Computed values

InAgF₂Cl₂ (P4mm), 2 GPa by PBE+D3(BJ) => volume 17 Å³/atom